Simulation summary

crystal; space group; theory; remark; total magnetic moment per atom [μB per atom]
Be3P2; P-3m1; r²SCAN; -; 0.00
TaFe2Ca2N5; Pbam, no. 55; r²SCAN; -; 0.00
ScMo3O6; Ia-3; r²SCAN+U; -; 0.00
VRhS4; P-3m1, no. 164; r²SCAN+rVV10; the magnetic order is undecided; 0.08
Ga5ScAs; Pmm2, no. 25; r²SCAN; -; 0.00
Be4CuO5; P4_2/mmc, no. 131; r²SCAN+U; -; 0.00
SnPb2CaPo2Te2; Pmmm, no. 47; r²SCAN+rVV10; -; 0.00
magnesium telluride; Cmc2_1, no. 36; r²SCAN+rVV10; -; 0.00
EuCs2O2; P-3m1, no. 164; r²SCAN; the magnetic order is undecided; 1.30
Al4CoFe; P4/mmm, no. 123; PBEsol; the magnetic order is undecided; 0.06
Pd2NbYSe5; P1, no. 1; r²SCAN+rVV10; -; 0.00
GaCu3Se3; Cm, no. 8; r²SCAN; -; 0.00
GeTa2O7; P2/c, no. 13; r²SCAN+rVV10; -; 0.00
CrSi2O5; C2/m, no. 12; r²SCAN+U+rVV10; -; 0.00
GaV2O5; P-1; r²SCAN+U; -; 0.00
RuV2O5; Pmn21; r²SCAN+U; the magnetic order is undecided; 0.16
RhFe2Ta; P3m1, no. 156; r²SCAN; the magnetic order is undecided; 0.00
CuZnMnGaO4; I-4; HSEsol; the magnetic order is undecided; 0.62
BiLiO2; Cc, no. 9; optB86b-vdW; -; 0.00
rutile TiO2; P42/mnm; r²SCAN+U; -; 0.00
Nb7Ge3; P21/m; r²SCAN; -; 0.00
SnMn3VTi; P3m1, no. 156; r²SCAN; -; 0.90
ZrGa2Si; I4/mmm; r²SCAN; -; 0.00
GaAuCaO4; Pna2_1, no. 33; r²SCAN; -; 0.00
CrCsAs; P4/nmm, no. 129; r²SCAN; -; 0.00
Hf3NbFe2; Fd-3m; r²SCAN; -; 0.00
WMn2Si; Fm-3m, no. 225; r²SCAN; -; 0.00
PdB3; P-1, no. 2; r²SCAN; -; 0.00
YMoBO6; P21; r²SCAN; -; 0.00
Au3Mn2Sb3; P4/mmm, no. 123; r²SCAN+rVV10; -; 0.00
AlCo2Pr2; Immm, no. 71; r²SCAN; 4f moments left out; 0.47
IrCoP; Pnma, no. 62; r²SCAN; -; 0.00